1. Sc₂O₂S (#164): HSE computed smallest direct gap 3.93 eV, computed electronic band gap Eg with SOC included 3.16 eV